Crystal	Case	Method	Remark	Electronic adsorption energy ΔE_ads, exothermic negative [eV]
benzaldehyde adsorbed on dried amorphous SiO2, with strained, exposed Si and 1.4 free OH per nm²	non-dissociative adsorption, θ = 0.69 nm⁻²	ωB97M-V//r2SCAN+rVV10	the same calculation in r2SCAN+rVV10 missed its lab check; one small patch, and a learned potential made the glass; the surface is metastable, as it has a lower form; at best metastable, as a reacted form is lower in r2SCAN+rVV10	-1.44